Calculated properties

transition-state theory on ωB97M-V//r2SCAN+rVV10 run on α-cristobalite SiO2(101) surface with a single-silanol density of 4.9 nm⁻², reaction O-HfBr3* + H → O-HfBr2* + HBr (ligand's removal by a hydrogen atom; following O-H* + HfBr4 → O-HfBr3* + HBr; the grafted Hf is bonded to one O and one OH of the surface), periodic surface cell, 1.63 nm² (remark: not checked against measurements; a lower path may exist; the products lie above the transition state) finished: log rate (base 10, s⁻¹ per free site) with the gas at 1 Torr as the initial state, at 100 °C = -5.4, log rate (base 10, s⁻¹ per free site) with the gas at 1 Torr as the initial state, at 200 °C = -3.2, log rate (base 10, s⁻¹ per free site) with the gas at 1 Torr as the initial state, at 300 °C = -1.8, log rate (base 10, s⁻¹ per free site) with the gas at 1 Torr as the initial state, at 400 °C = -0.8
DD-PBE0 run on a-InGaZnO (In:Ga:Zn = 3:2:1) with one O atom replaced by N, O site with Ga–O = 2.00 Å and In–O = 2.15, 2.17, 2.23 Å before defect formation (remark: a learned potential made the glass; not checked against measurements, and a related check on crystals missed; a single hole may be bound too weakly; one site in one model) finished: effective electron correlation energy (U) = -0.09 eV
DFT-r2SCAN run on amorphous InGaZnO4 (cooled at 270 K/ps), O atom (bonded to 2 In and 1 Ga; 3.71 Å from the defect) at an O vacancy (charge 0; the missing O was bonded to 2 In and 2 Zn; nearest metals Zn at 1.7 Å, In at 1.9 Å, In at 2.1 Å, Zn at 2.6 Å and Zn at 3.2 Å) (remark: not checked against measurements; a learned potential made the glass; with the core hole its sign may differ) finished: initial-state chemical shift of the O 1s binding energy from its mean in the defect-free film = 0.18 eV, O 1s BE shift (initial state only, same atom, defective minus pristine) = -0.05 eV
ωB97M-V without VV10//ωB97X-D3(BJ) run on gaseous TiF3, name: titanium trifluoride finished: dipole moment = 0.01 D
transition-state theory on r2SCAN+rVV10 run on bare Mo(110) slab, reaction Mo(CO)6 → Mo(CO)5* + CO* at a full inhibitor layer of 2,2,6,6-tetramethyl-3,5-heptanedione (enol) (bound by Hthd → C11H19O2* + ½ H2; 1.3 per nm²), 1.54 nm² surface unit cell, gas-phase pressure of 10 Pa (remark: not checked against measurements; from a constrained structure, not a true saddle; the rate leaves out the wait in a deeper state, so may be far too fast; the top may be a constrained point on the way into the layer; with estimated vibrations) finished: log10 of the site-normalised net rate (s⁻¹) at 150 °C, parallel reactions not considered = 3.3, log10 of the site-normalised net rate (s⁻¹) at 250 °C, parallel reactions not considered = 2.3, log10 of the site-normalised net rate (s⁻¹) at 350 °C, parallel reactions not considered = 1.7
a collision-limit estimate on PBE0-D3(BJ) with Lindemann falloff run on gas-phase reaction Al(CH3)2Cl → Al(CH3)2 + Cl (remark: not checked against measurements) finished: log10 of the upper-bound first-order rate constant (s⁻¹) at 300 °C under 100 Pa of N2 = -29.4
DFT-r2SCAN run on amorphous 4:2:3 indium-gallium-zinc oxide, Ga atom (bonded to 4 O; 3.70 Å from the defect) at an O vacancy (charge +2; the missing O was bonded to 1 Ga and 2 Zn; nearest metals Zn at 2.0 Å, Ga at 2.1 Å, Zn at 2.3 Å, In at 3.5 Å and Ga at 3.6 Å) (remark: such values missed their lab check; a learned potential made the glass) finished: nuclear quadrupole coupling constant C_Q of ⁷¹Ga = -15.9 MHz, asymmetry parameter η of the electric field gradient tensor = 0.81
r2SCAN+rVV10 run on WCl5 adsorbed on hydroxylated α-Al2O3(0001) with 15.3 × 10¹⁴ bridging OH per cm², coverage 0.73 per nm², reacted: WOHCl5 (with OH from the surface, unbound) (remark: not checked against measurements; other products may be lower) finished: reactive adsorption energy E_ads vs. gas-phase adsorbate (more negative = stronger binding) = -1.50 eV
HSE06 on r2SCAN+rVV10 geometries run on unsupported 6-cation-layer (101) slab cleaved from ferroelectric o-ZrO2 (Pca21), polar axis [001], positive face: F⁻ added, negative face: O → F, 1 each per 37 Å² (remark: not checked against measurements; the k-mesh can miss a band edge) finished: ionization energy I at the face with positive polarization charge = 7.45 eV, VBM depth below the vacuum level of the negative polar face = 8.25 eV, electron affinity (positive polarization face) = 2.26 eV, electron affinity E_vac − E_C on the side with negative bound polarization charge = 3.06 eV, theoretical E_g (counting any surface states) = 5.19 eV
scalar-relativistic r2SCAN run on two-atom system of uncharged Nb and In in free space, for the lowest-energy unrestricted determinant found finished: excess of α over β electrons at an interatomic distance of 1.6 Å = 4, excess of α over β electrons at an interatomic distance of 1.8 Å = 2, excess of α over β electrons at an interatomic distance of 2 Å = 6, excess of α over β electrons at an interatomic distance of 2.2 Å = 6, excess of α over β electrons at an interatomic distance of 2.4 Å = 6
r2SCAN+rVV10 run on fluorinated β-Ga2O3(010), with 11.6 F per nm², reaction Ga* + 3 F* + 2 HCl(g) → Ga vacancy + GaFCl2(g) + 2 HF(g) at a top Ga atom (originally bonded to 3 F and 2 O), 1.37 nm² cell (remark: this method missed its lab check on which materials etch; the surface is metastable, as it has a lower form) finished: ΔE_overall per atom removed = 4.17 eV
optB88-vdW//rev-vdW-DF2 run on Rh(CH3)F5* + H* → RhF5* + CH4* on RhAl(110) (Al/Rh termination) (remark: this method puts whole depositions too far uphill) finished: reaction energy with each species adsorbed separately = -1.58 eV
harmonic transition-state theory on optB88-vdW//rev-vdW-DF2 run on reaction ScCp2* → Sc(cyclo[CCHCHCHCH])(Cp)* + H* on Al/Sc-terminated Al3Sc(111) (remark: the same calculation in rev-vdW-DF2 missed its lab check on barriers) finished: log10 of the rate constant of the forward reaction in s⁻¹ at 200 °C = 5.3, log10 of the rate constant of the forward reaction in s⁻¹ at 300 °C = 6.6, log10 of the rate constant of the forward reaction in s⁻¹ at 400 °C = 7.6, log₁₀(k_−1/s⁻¹), reverse step, per site with θ = 1 for each reacting adsorbate, T = 300 °C = 2.1
PBEsol on r2SCAN geometries run on zinc oxide (ZnO) in P63mc, IDB* configuration of the (10-10) inversion domain boundary (remark: not checked against measurements) finished: planar fault energy = 163 mJ/m²
DFT-HSE06 run on monoclinic HfO2 in P21/c, Ta(i), charge 0, spin 1/2, about C1 symmetry, nucleus: Hf with 7 O at 2.02 to 2.23 Å, 3.35 Å from the atom with the most spin (remark: hardly checked against measurements for such a metal; the orbital term is left out, and may be large; the isotropic part lacks core polarization) finished: hafnium-177 hyperfine interaction tensor eigenvalue closest to zero = 7.68 MHz, intermediate-magnitude principal value of the ¹⁷⁷Hf hyperfine tensor = 7.78 MHz, ¹⁷⁷Hf HFC principal value A_ii (greatest in magnitude) = 8.34 MHz
ωB97M-V//ωB97X-D3(BJ) run on gas-phase ion-pair formation e⁻ + InMe3(NHMe2) → InMe2(NHMe2)⁺ + CH3⁻ + e⁻ (remark: not checked against measurements) finished: thermodynamic threshold energy at 0 K = 7.76 eV
ωB97X-D3(BJ) run on gaseous ZrMe4⁺, doublet, cation of: tetramethylzirconium finished: Zr Hirshfeld charge = 0.87 e, min. Hirshfeld charge per Me ligand = -0.07 e, most positive methyl ligand charge (Hirshfeld) = 0.34 e, spin population (Hirshfeld) of the zirconium atom = 0.18, lowest Hirshfeld spin population among the CH3 ligands = 0.00, highest spin population of a single coordinated methyl group from Hirshfeld analysis = 0.81
RPBE//rev-vdW-DF2 run on Al(Me-amd)Cl adsorbed on Al-terminated θ-CuAl2(001), Me-amd: N,N'-dimethylacetamidinate (remark: the same calculation in rev-vdW-DF2 missed its lab check) finished: E_form (ref. Al(s), CH4(g), NH3(g), HCl(g), H2(g)) = 3.02 eV
dielectric-dependent r2SCAN hybrid on r2SCAN geometries run on gallium arsenide (GaAs) in F-43m, Ni interstitial at the As-core 30° Shockley partial dislocation, Burgers vector 1/6⟨112⟩, line along ⟨110⟩, glide plane (111), core structure: glide set, with its core atoms paired along the line, one defect per 16.0 Å of line (remark: the same calculation in r2SCAN missed its lab check in Si; includes the potential of a charged line, which depends on the cell) finished: binding energy to the dislocation (positive = attractive) for a mid-gap Fermi level, charge state -1 at the core and 0 in the bulk = 0.97 eV
HSE06 on r2SCAN geometries run on amorphous 1:3:2 indium-gallium-zinc oxide, Zn atom (bonded to 5 O; 3.92 Å from the defect) at an O vacancy holding one H (charge +1; as H on metal; the missing O was bonded to 2 In, 1 Ga and 1 Zn; nearest metals Ga at 1.7 Å, In at 2.1 Å, In at 2.6 Å, Zn at 2.6 Å and Ga at 3.7 Å) (remark: such values missed their lab check; a learned potential made the glass) finished: ⁶⁷Zn quadrupolar coupling constant C_Q = 11.5 MHz
rev-vdW-DF2 run on C2H6 on unpassivated NiAl(110), adsorbed without dissociation, 1.08/nm² (remark: the same calculation in r2SCAN+rVV10 missed its lab check) finished: adsorption energy, defined as E(adsorbate/surface) − E(surface) − E(free adsorbate) = -0.19 eV
DFT-r2SCAN run on a-InGaO (In:Ga = 2:1), In atom (bonded to 6 O; 3.24 Å from the defect) at interstitial H (charge -1; as H on metal; nearest metals In at 1.8 Å, In at 2.2 Å, In at 2.5 Å, In at 3.0 Å and In at 3.2 Å) (remark: such values missed their lab check, which had only other elements; a learned potential made the glass; usually not the lowest form at this charge; includes a lasting rearrangement of the glass; the sign means little, as η is near 1) finished: ¹¹⁵In NQCC (C_Q) = 200 MHz, asymmetry parameter η of the electric field gradient tensor = 0.93
r2SCAN with HSE06 band edges run on α-AlF3 in R-3c, In on Al's site, with the pure elements as reservoirs (remark: not converged with the cell's size; not checked against measurements) finished: defect formation energy with E_F halfway between the VBM and CBM = 4.87 eV, most stable charge state with the Fermi level at midgap = 0.00 e
ωB97M-V/SMD//B3LYP-D4 run on aqueous-phase reaction of HF2⁻ with the hydrogen-terminated Si10 cage that cleaves the SiHF-Si bond at an edge site representing the (100) surface, 1 M etchant, 3 more waters treated explicitly, associative channel (remark: this method missed its lab check) finished: electronic energy of the entrance-channel complex relative to the separated-reactant asymptote = -41.4 kJ mol⁻¹, electronic energy of INT (adduct) relative to infinitely separated reactants = -53.1 kJ mol⁻¹, electronic energy of the second transition state relative to the separated reactants (Si-F forms, Si-Si breaks and 2 H transfers) = -7.2 kJ/mol, E_elec(PC) rel. to isolated reactants = -158.2 kJ mol⁻¹
transition-state theory on r2SCAN+rVV10 (no better than guessing on published processes) run on bare W(110) as against amorphous SiO2 with 4.1 × 10¹⁴ OH/cm², initial uptake of triethylaluminium with no inhibitor, precursor pressure of 10 Pa (remark: this method missed its lab check on sticking probabilities; first steps on ideal surfaces, not a film's selectivity; one patch of a glass that a learned potential made; the slab has a lower form; this approach missed its lab check on selectivity; uptake on W(110) may be too high) finished: log10 of the uptake rate ratio of W(110) to SiO2 at 150 °C = 0.0, log10 of the uptake rate ratio of W(110) to SiO2 at 250 °C = 0.0, log10 of the uptake rate ratio of W(110) to SiO2 at 350 °C = 0.0
r2SCAN with semicore states run on amorphous 3:1:2 indium-gallium-zinc oxide, In atom (bonded to 6 O at 2.12 to 2.28 Å), defect-free, melt-quenched sample 5 (remark: such values missed their lab check, which had only other elements; a learned potential made the glass) finished: ¹¹⁵In NQCC (C_Q) = -109 MHz
rev-vdW-DF2 run on β-Si3N4(0001) with 6.0 NH2 and 6.0 NH per nm², band of the C-H stretch of CH3 bonded to N (the lower in wavenumber of 2 such; 2 modes per cell) at the reacting site after the step N-H* + SiMe3(NMe2) → N-SiMe2(NMe2)* + CH4, 1.5 nm² cell (remark: such values missed their lab check in r2SCAN+rVV10; the product may have lower forms) finished: intensity-weighted mean harmonic frequency = 2841 cm-1
scalar-relativistic CCSD(T) run on an isolated pair of neutral Y and In atoms, lowest electronic state found, head-on collision, by centre-of-mass energy (remark: not checked against measurements; less sure, as one determinant describes the pair poorly) finished: internuclear separation at closest approach for E = 1 eV = 2.294 Å, internuclear separation at closest approach for E = 3 eV = 2.124 Å
DFT-r2SCAN run on Cu in Fm-3m, pair of substitutional zirconium (replacing copper) and interstitial carbon atoms, supercell of 108 sites, pair distance 4.10 Å, 1 shared host neighbour, C with 6 neighbouring Cu finished: minimum C-Cu distance = 1.88 Å
rev-vdW-DF2//r2SCAN+rVV10 run on bare Ru(0001), bis(2,4-dimethylpentadienyl)ruthenium adsorbed on a full inhibitor layer of bis(dimethylamino)dimethylsilane (bound by SiMe2(NMe2)2 → SiC6H17N2* + ½ H2; 1.9 per nm²), less one molecule per cell,, 1.57 nm² cell (remark: not checked against measurements) finished: molecular ΔE_ads (negative for binding) = -0.27 eV
DFT-HSE06 run on Ga vacancy near the interface of Al2O3 on GaN(0001), 3.4 Å into GaN from interface 1, Ga-polarity (0001) face of GaN touching Al2O3, 4 bonds to N (remark: one site in one model; a metastable level; the defect moves or rebonds away from this site; includes a wider rearrangement of the stack; this method missed its lab check) finished: thermodynamic charge-state transition energy (+1/0) from the valence band top of GaN = 1.39 eV, (+1/0) charge transition level below the CBM of GaN = 1.82 eV, trap energy E_T − E_V for the +1/0 transition, with respect to the a-Al2O3 valence band = 1.78 eV, (+1/0) charge transition level below the CBM of amorphous Al2O3 = 3.66 eV
harmonic transition-state theory on rev-vdW-DF2 run on elementary step HCOOH* + * → CHOH* + O* on Ir(111) (remark: this method missed its lab check on barriers) finished: log10 of the rate constant of the forward reaction in s⁻¹ at 200 °C = 2.6, log10 of the rate constant of the forward reaction in s⁻¹ at 300 °C = 4.2, log10 of the rate constant of the forward reaction in s⁻¹ at 400 °C = 5.3, log₁₀(k_−1/s⁻¹), reverse step, per site with θ = 1 for each reacting adsorbate, T = 300 °C = 5.6, log10 of the reaction probability per gas-surface collision at 300 °C = -6.2